Simulation summary

1. K2Ag2GeSe4(001) slab (Fddd), 10.7 Å film: rSCAN (remark: doubtful: it includes the strain energy of another functional's geometry) surface energy 0.20 J/m²
2. MgNi2Al(110) slab (Fm-3m), 8.3 Å film: mBEEF (remark: doubtful: it includes the strain energy of another functional's geometry) surface energy 1.52 J/m²
3. V5Mo(100) slab (Cmmm), 6.3 Å film: DFT (r2SCAN) surface energy 2.75 J/m²
4. YPt2Sn(10-10) slab (P63/mmc), 3.9 Å film: DFT-PBEsol surface energy 1.85 J/m²
5. Mg3PtPd2(110) slab (P4/mmm), 12.7 Å film: DFT-PBEsol surface energy 1.44 J/m²
6. LiBaGaP2(110) slab (C2/m), 7.6 Å film: r2SCAN+D3(BJ) surface energy 1.09 J/m²
7. corundum-type In2O3 (R-3c), (0001) surface, 9.7 Å film: WC surface energy 1.23 J/m²
8. Sc2Rh4ZnSn(10-10) slab (R-3m), 6.4 Å film: optPBE-vdW (remark: doubtful: it includes the strain energy of another functional's geometry) surface energy 1.83 J/m²
9. MoPt2-type WPt2(010) slab, 5.9 Å film: DFT-PBEsol surface energy 3.38 J/m²
10. Ag2GeSSe2(100) slab (Cmc21), 12.1 Å film: vdW-DF3-opt2 (remark: doubtful: it includes the strain energy of another functional's geometry) surface energy 0.22 J/m²
11. Fr2TlAlF6 (Fm-3m), (110) surface, 6.4 Å film: r2SCAN+D3(BJ) surface energy 0.34 J/m²
12. Fe5PtPd3Ni (P4mm), (110) surface, 7.5 Å film: DFT-PBEsol surface energy 2.29 J/m²
13. AgCuAu2Sn2(010) slab (Cmme), 13.3 Å film: r2SCAN+D3(BJ)+SOC (remark: doubtful: it includes the strain energy of another functional's geometry) surface energy 1.08 J/m²
14. Fe2Pt3(100) slab (Fdd2), 6.9 Å film: MEAM (force field) surface energy 2.07 J/m²
15. La2Ru2Ga2C(010) slab (C2/m), 10.6 Å film: DFT (r2SCAN) surface energy 1.67 J/m²
16. PtAl4Ge(101) slab (P4/mmm), 3.4 Å film: DFT (LDA) (remark: doubtful: it includes the strain energy of another functional's geometry) surface energy 1.07 J/m²